- amorphous 2:1:1 indium-gallium-zinc oxide, O atom (neighbours Zn at 1.90 Å (which has 4 O), Ga at 1.97 Å (5 O), In at 2.05 Å (6 O)), quenched sample no. 3, free of defects, convolved with a 1 eV broadening function, energies calibrated on the observed peak of ZnO: r2SCAN with half a core hole (remark: not checked against measurements; a learned potential made the glass) O K-edge XAS peak cross-section (1st of 4 peaks) 0.97 Mb, oxygen K-edge photoabsorption cross section at peak 2 of 4 0.73 Mb, oxygen K-edge X-ray absorption cross section at peak 3 of 4 0.79 Mb, O K-edge XAS intensity at the top of peak 4 of 4 (as a cross section) 0.51 Mb
- bilayer of a-HfO$_{2}$ on top of a-InGa$_{3}$Zn$_{2}$O$_{8}$, O atom (bonded to 3 Hf at 2.01 to 2.16 Å; 5.9 Å into the amorphous HfO2 from the interface) in a stack: r2SCAN ΔSCF on HSE06 geometries (remark: atoms' shifts narrowly missed their lab check; one small model of the interface; includes this model's interface dipole) ΔE$_{B}$(O 1s) referenced to the average line position inside the a-InGa$_{3}$Zn$_{2}$O$_{8}$ layer -0.47 eV
- 3C-carborundum (F$\bar{4}$3m), $\mathrm{Zn_{i}}$ defect, dopant-favourable growth limit, μ_Zn − μ_Zn(elemental) = 0 eV: r2SCAN with HSE06 band edges (remark: a lower state may be missing; not checked against measurements) charge-state +2 formation energy (E$_{F}$ at the VB maximum) 3.15 eV, ΔH$_{f}$ (E$_{F}$ = E$_{VBM}$ + E$_{g}$/2) 5.38 eV
- a free-standing (110) film of 6 cation layers cut from tetragonal (P42/nmc) HfO2, indexed on a 3.6 × 3.6 × 5.2 Å cell, with 1 × (O replaced by 2 Cl) on each face per 26 Å² cell: r2SCAN on r2SCAN+rVV10 geometries (remark: not checked against measurements) ΔE$_{bulk}$ of the parent phase relative to the m-phase (P21/c) 147.5 meV per cation
- O-covered Ru(10$\bar{1}$5) surface (atomic O adlayer), cell cross-section 1.35 nm^2: rev-vdW-DF2 (remark: the surface itself rearranges; lies above a mixture of thinner and denser layers in rev-vdW-DF2) WF at 20.7 per nm² 6.73 eV, average net Bader charge on each adsorbate at 20.7 nm^-2 -0.76 e
- (101) surface of α-cristobalite SiO$_{2}$ with 4.9 Q³ silanols/nm², band of the Si-O stretch of O bonded to Hf and Si (mixed with the Hf-O stretch of O bonded to Hf and Si; one mode per cell) at the reacting site before the step O-HfCl3* + N2H4 → O-HfCl2(NHNH2)* + HCl (earlier: HfCl4 binds at O-H and loses Cl as HCl), supercell cross-section 1.6 nm²: r2SCAN+rVV10 (remark: such values missed their lab check in r2SCAN+rVV10) harmonic frequency ω 1030 1/cm, harmonic wavenumber ν̃ of the deuterated analogue (D instead of H) 1032 1/cm
- MnP-type NiSi (Pnma), Pd on Ni's site: r²SCAN (remark: not checked against measurements) relaxation volume 6.3 Å³, dE_f/dε for biaxial strain in the (001) plane, tension positive -76 meV/%, slope of defect formation energy vs. axial tensile strain, uniaxial stress in the [100] direction -31 meV/%
- amorphous InGaZnO4, Ga atom (bonded to 4 O at 1.80 to 1.92 Å), defect-free, quenched sample 4: r²SCAN (remark: such values missed their lab check; a learned potential made the glass) ⁷¹Ga quadrupolar coupling constant C_Q 22.3 MHz, asymmetry η$_{Q}$ of the quadrupole coupling tensor 0.68
- dissociation of adsorbed SiH$_{2}$F$_{2}$ into adsorbed SiH$_{2}$F and F on Mo(321): harmonic transition-state theory on optB88-vdW//rev-vdW-DF2 (remark: the same calculation in rev-vdW-DF2 missed its lab check on barriers; it probably has a faster way to split; further bonds break past the saddle) base-10 logarithm of the forward reaction rate constant in s⁻¹ at 200 °C 8.4, base-10 logarithm of the forward reaction rate constant in s⁻¹ at 300 °C 9.1, base-10 logarithm of the forward reaction rate constant in s⁻¹ at 400 °C 9.6, log10 of the reverse reaction rate per site in s⁻¹ at unit coverages and 300 °C 0.1, common logarithm of the reaction probability per molecule striking the surface from the gas at 300 °C 0.0
- ScAl (Pm-3m), Sc-Al divacancy: r²SCAN (remark: this method missed its lab check on diffusion in compounds; uses lower magnetic states in which it wasn't relaxed) migration energy 1.26 eV, activation enthalpy of diffusion, ΔH$_{f}$ + ΔH$_{m}$, at stoichiometry and 300 °C 3.00 eV, E$_{m}$ relative to the lowest metastable minimum on the path 0.93 eV
- scandium substituting for aluminum at the 180-degree domain wall on (21$\bar{3}$0) in wurtzite AlN, IDB*, 1 kink/2½ cells, kinks shift with the DW step, ε$_{biaxial}$ = +2% ⊥ polar axis, q = 0, 1 defect/82 Å² of DW: r2SCAN+rVV10 (remark: not checked against measurements) binding energy of the defect to the domain wall, positive for attraction 0.127 eV, defect energy offset between the two domains, magnitude 0.000 eV
- NiAl (nickel monoaluminide) (Pm$\bar{3}$m), $\mathrm{Cu_{Ni}}$ defect, rich limits from the elemental reference phases or the onset of spontaneous vacancy formation, neglecting secondary compound phases: r²SCAN (remark: not checked against measurements) defect formation energy of dissolved Cu, Ni-rich chemical potentials, bulk Cu reference 0.76 eV, defect formation energy of dissolved Cu, Al-rich chemical potentials, bulk Cu reference -0.30 eV
- Rh(111) (clean surface), C atom (bonded to 3 H and Si; one of 3 alike) of intact adsorbed SiMe3Cl, adsorbed at an areal density of 1.01/nm²: r2SCAN+rVV10 (remark: at best metastable, as a reacted form is lower) shortest C–H bond 1.09 Å, maximum C–H bond length 1.10 Å, d_C-Si 1.85 Å, height along the surface normal, measured from the adsorbate-free slab's topmost heavy atom 3.4 Å
- Si(110):H, one H on each top Si atom, after substituting F for 4.8 H per nm², 1.25 nm^2 surface supercell: rev-vdW-DF2//r2SCAN+rVV10 (remark: r2SCAN+rVV10 missed its lab check on level shifts) vacuum level shift relative to the unmodified surface, referenced to the electrostatic potential deep in the slab 0.83 eV
- the gas-phase dissociation Cu(NH2)(acac)⁻ → Cu(NH2)⁻ + acac, acac: acetylacetonato: ωB97M-V//ωB97X-D3(BJ) (remark: not checked against measurements; the double hybrid and the other functionals disagree) energy of dissociation at 0 K 4.10 eV
- amorphous 1:1:4 indium-gallium-zinc oxide, In atom (neighbours O at 2.01, 2.09, 2.17, 2.20 and 2.22 Å; nearest metal Zn at 2.67 Å; 4.36 Å from the defect) at an O vacancy (charge +1; the missing O was bonded to 1 Ga and 3 Zn; nearest metals Ga at 1.7 Å, Zn at 1.7 Å, Zn at 2.2 Å, Zn at 2.6 Å and Zn at 2.9 Å): HSE06 on r2SCAN geometries (remark: a learned potential made the glass; this form is never the stable one in HSE06) s contribution to the local spin moment in the PAW sphere 0.001 electrons, p contribution to the atom's net spin in its projector augmented-wave (PAW) sphere 0.000 electrons, d-orbital spin population in the atom's PAW sphere 0.000 electrons
- β-trisilicon tetranitride, $\mathrm{As_{N}}$ defect, site 6h, CN = 3 (Si), ⟨d⟩ = 1.74 Å, elemental chemical-potential references: r2SCAN with HSE06 band edges (remark: not converged with the cell's size; not checked against measurements) ΔH$_{f}$ (E$_{F}$ = E$_{VBM}$ + E$_{g}$/2) 6.16 eV, favored charge state for the Fermi level at the gap center 0.00 e
- the gas-phase dissociative ionization e⁻ + IrF3Cl → IrF2Cl⁺ + F + 2 e⁻: ωB97M-V//ωB97X-D3(BJ) (remark: not checked against measurements; a ground state's spin is unsure) thermodynamic threshold energy at 0 K 13.87 eV
- monoclinic (P21/c) ZrO2 with Fe on 18.8% of the cation sites and compensating vacancies on 4.69% of the O sites, stress-free, one quasi-random Zr26Fe6O61 cell: r2SCAN+rVV10 (remark: an electronic state is unsure) effective number of nearest neighbors of Fe 5.0, mean bond length around Fe 1.997 Å, effective number of nearest neighbors of Zr 6.5, mean bond length around Zr 2.129 Å, effective number of nearest neighbors of O 3.3, mean bond length around O 2.105 Å
- the gas-phase dissociation Ni(MeCp)(OH) → Ni(MeCp) + OH: r2SCAN-D4//ωB97X-D3(BJ) (remark: not checked against measurements) bond dissociation energy (BDE) at 0 K 4.42 eV
- bixbyite In2O3 (Ia-3), F on O's site: HSE shortest F–In bond length, q = +1 2.23 Å, displacement of F from the lattice site in charge state +1 0.11 Å
- Hf$_{0.5}$Zr$_{0.5}$O$_{2}$:(La,Ta) in the polar Pca2₁ phase, on 6.25% and 6.25% of cation sites respectively, stress-free, single Hf$_{14}$Zr$_{14}$La$_{2}$Ta$_{2}$O$_{64}$ special quasirandom structure, collective polarization reversal through the Pbcm intermediate with oxygen crossing the cation planes: r²SCAN (remark: not checked against measurements) ΔE$_{sw}$ (switching barrier) 145.6 meV per formula unit, energy difference between the reversed and initial states at fixed dopant positions 0.9 meV per formula unit, switched charge density along c divided by two (P$_{s}$) 69.3 μC cm⁻²
- zinc-blende aluminium antimonide, $\mathrm{Si_{Al}}$ defect, defect charge +1, concentration 1e20 cm⁻³, carrier-phonon scattering not included: PBEsol (partly with r2SCAN force constants) + T-matrix and Boltzmann transport (remark: the same calculation in r2SCAN missed its lab check on dopants that give free carriers; the defect's scattering is probably a little low) phonon thermal conductivity degradation (T = 300 K) 15 %, defect contribution to the thermal resistivity at 300 K 4.4 m K/kW
- SiMe4 adsorbed on a free monolayer of MoS2, with one top S in 16 missing, molecular adsorption, coverage 0.72 nm⁻²: rev-vdW-DF2//r2SCAN+rVV10 (remark: not checked against measurements) binding energy to the surface (negative if bound) -0.40 eV
- acetic acid adsorbed on hydroxylated anatase TiO2(001), with 4.7 terminal OH per nm², molecular adsorption, coverage 0.78 nm⁻²: RPA@PBEsol//r2SCAN+rVV10 (remark: not checked against measurements; the real surface's reconstruction is left out) binding energy to the surface (negative if bound) -0.65 eV
- a-Al$_{2}$O$_{3}$ (7.2 OH/nm²), reaction O-[C4H12NSi]* + Mo(NMe2)4 → O-Mo(NMe2)3* + [C4H12NSi]NMe2 (Mo(NMe2)4 = tetrakis(dimethylamido)molybdenum) at a full inhibitor layer of bis(dimethylamino)dimethylsilane (bound by SiMe2(NMe2)2 + H* → SiC4H12N* + C2H7N; 1.8 per nm²), less one molecule per cell,, cell footprint 1.11 nm², gas pressure set to 10 Pa: transition-state theory on rev-vdW-DF2//r2SCAN+rVV10 (remark: not checked against measurements; from a constrained structure, not a true saddle; its electronic state is in doubt; one patch of a glass that a learned potential made; the slab has a lower form; the true top may be higher; with estimated vibrations) log10 k$_{fwd}$ (k$_{fwd}$ in s⁻¹, adsorbed reactant) at 250 °C -11.7
- zinc-blende gallium monophosphide (F$\bar{4}$3m), $\mathrm{Mg_{i}}$ migration, path: the lowest for long-range travel, charge +2: r²SCAN (remark: not checked against measurements) migration energy 1.04 eV, migration volume ΔV$_{m}$ = ∂E$_{m}$/∂P 3.1 Å³, ∂E$_{m}$/∂ε$_{biax}$ in the (001) plane, tensile strain positive -19 meV/%, min. dE_m/dε over orientations (uniaxial stress ∥ [110], tensile ε > 0) -31 meV/%, (∂E$_{m}$/∂ε)_max over orientations, uniaxial stress along [110], tension positive 12 meV/%
- reaction H$_{2}$* + Cl* → HCl* + H* on Ir(111): optB88-vdW//rev-vdW-DF2 (remark: the same calculation in rev-vdW-DF2 missed its lab check; only an estimate, as no saddle converged) E$_{a}$ relative to separately adsorbed reactants 0.26 eV
- reaction WF$_{6}$(g) + SiH$_{2}$Cl$_{2}$(g) → W(SiHCl$_{2}$)F$_{5}$(g) + HF(g): ωB97X-D3(BJ) singlet TS entropy relative to isolated reactants (T = 298 K, p = 1 bar) -153.7 J/(mol K), ZPE contribution to ΔH‡ relative to the separated reactants on the singlet surface -2.3 kJ/mol